{"formula": "a free-standing (101) film of 5 cation layers cut from tetragonal (P42/nmc) Hf0.5Zr0.5O2", "case": "indexed on a 3.6 × 3.6 × 5.2 Å cell, Hf and Zr in alternate planes, with 4 HF taken up on each face per 45 Å² cell", "xc": "r²SCAN+rVV10", "remark": "not checked against measurements; it may have no barrier to the lower form; sensitive to the arrangement of H; only metastable", "mean bond distance from O to its 4 nearest-neighbor cations at the surface where the vacuum level is higher [Å]": 2.22, "Bader charge averaged over O atoms bound to 4 cations on the face of higher vacuum level [e]": -1.32, "avg. bond length of H2O bound to 1 cation (higher-E_vac face) [Å]": 2.35, "mean Bader charge on H2O coordinated to 1 cation on the higher-vacuum-level side [e]": 0.04}